First-principles data

Fe4Co2NiPd (Pmma) by optB88-vdW (remark: doubtful: it includes the strain energy of another functional's geometry) -> Fe2CoNi–Fe2CoPd mixing energy (Pmma endmembers as reference) 40.22 meV per atom